Compound	System	Theory	Remark	Isotropic HFCC of gold-197 [MHz]	¹⁹⁷Au anisotropic hyperfine coupling b (A<sub>∥</sub> = a + 2b) [MHz]
rock-salt MgO	substitutional Au impurity at the Mg site, charge +2, spin 1/2, about D4h symmetry, nucleus: Au with 6 O at 2.02 to 2.21 Å, part of the defect and with the most spin	PBEsol on HSE06 geometries	transition-metal guests' couplings missed their lab check; the orbital term is left out, and may be large	-30.4	17.0